Computed values

PBEsol gives Nb2MnBe2Al (space group Cmcm) a magnetic moment per atom of 0.00 μB/atom.

r2SCAN+rVV10 predicts that BaPbSn (space group P21/m, No. 11) has a V/N of 36.1 Å³/atom.

r2SCAN+U gives CaFe4V2O12 (space group R3m, No. 160) a mass density of 3.94 g/cm^3 and an energy relative to competing phases of 54 meV atom⁻¹.

r2SCAN predicts that NbWMn6 (space group P3m1, No. 156) has a ΔHf of 0.05 eV/atom.

r2SCAN gives Ag11Mg11Fe3AlO3F39 (space group P1) an energy relative to competing phases of 36 meV atom⁻¹ and an E_coh per atom of 4.35 eV/atom.

r2SCAN predicts that La2CuSiN4 (space group P1) has a mass density of 5.87 g/cm^3, an energy relative to competing phases of 123 meV atom⁻¹, an E_coh per atom of 5.58 eV/atom and an electronic density of states at the Fermi level N(EF) of 0.08 per eV per atom.

r2SCAN predicts that FePaO4 (space group I41/amd, No. 141) has a modulus of rigidity (G) of 55 GPa and an elastic modulus of 151 GPa.

r2SCAN predicts that Cr6Ga3CN2 (space group Cmcm, No. 63) has a largest atomic magnetic moment of 2.28 μ_B, a magnetization of 0.00 T, an abs((N_↑ − N_↓)/(N_↑ + N_↓)) at EF of 0.00 % and a min(E_non-FM) − EFM of -140 meV per magnetic atom.

r2SCAN+rVV10 predicts that RuSbTe4 (space group Pm) (no spin) has a calculated energy gap of 0.00 eV.

r2SCAN+rVV10 gives the (001) surface of Hg3As4O12I2 (space group P-1) a VBM depth below vacuum of 6.84 eV.

r2SCAN gives ordered Ta2.5Nb0.5C2 (space group C2/m, No. 12) a magnetic moment per atom of 0.00 μB/atom.

r2SCAN predicts that ordered Zr0.5Ti1.5C (space group P-3m1, No. 164) has a modulus of rigidity (G) of 52 GPa and an elastic modulus of 138 GPa.